Calculated properties

Calculations on the initial uptake of bis(ethylcyclopentadienyl)ruthenium after the inhibitor hexafluoroacetylacetone (enol) (100 Pa; a full layer wherever it stays) on bare TiN(100) versus amorphous Si3N4 with 4.3 NH2 and 4.3 NH per nm² (precursor at 10 Pa) with transition-state theory on optB88-vdW//r2SCAN+rVV10 (no better than guessing on published processes) (remark: r2SCAN+rVV10 missed its lab check on sticking probabilities; first steps on ideal surfaces, not a film's selectivity; one patch of a glass that a learned potential made; the slab has a lower form; this approach missed its lab check on selectivity; uptake on TiN(100) may be too low) yield a base-10 logarithm of the TiN(100)-to-Si₃N₄ uptake rate ratio at 150 °C of 0.8, a base-10 logarithm of the TiN(100)-to-Si₃N₄ uptake rate ratio at 250 °C of -0.3 and a base-10 logarithm of the TiN(100)-to-Si₃N₄ uptake rate ratio at 350 °C of -0.9.